Task: estimate the r²SCAN+rVV10 result for HfCl4 adsorbed on a full inhibitor layer of trimethoxy(propyl)silane (bound by Si(nPr)(OMe)3 → SiC6H15O3* + ½ H2; 1.9 per nm²), less one molecule per cell, on clean (0001) facet of Ru (surface cell area 1.57 nm²).
Answer: closest Cl···Ru contact, Cl of the molecule to Ru of the surface 2.48 Å, closest Hf···Ru contact, Hf of the molecule to Ru of the surface 2.54 Å, height of the precursor's Hf relative to the undisturbed layer's topmost non-H atom -3.0 Å and net Bader charge of the adsorbed molecule -0.54 e